Calculated properties

compound & symmetry & system & theory & electron affinity χ [eV] \\
\hline
NiBaF6 (11-20) surface & R-3m & d_slab = 7.3 Å & HISS+SOC & 6.43 \\